{"formula": "ordered W0.75Mo0.25O3", "sg": "P4, no. 75", "case": "Nb dopant on a W site (site 1 of 3), substitution level 1/6", "xc": "PET-MAD-S 1.6 (machine-learned potential)", "ΔE_sub [eV]": -0.1}
{"formula": "barium orthostannate", "sg": "Pbam, no. 55", "case": "In dopant on a Sn site, substitution level 1/4", "xc": "optB88-vdW", "remark": "doubtful: it includes the strain energy of another functional's geometry", "ΔE_sub [eV]": 1.6}
{"formula": "InGa2As2Bi", "sg": "P3m1, no. 156", "case": "Te dopant on a Bi site, substitution level 1/4", "xc": "LDA", "remark": "doubtful: it includes the strain energy of another functional's geometry", "ΔE_sub [eV]": -0.5}
{"formula": "Sc5InN6", "sg": "P2/m", "case": "C substituting for N (site 3 of 4), 1 in 12", "xc": "MACE-MPA-0+D3(BJ) (machine-learned potential)", "ΔE_sub [eV]": 3.6}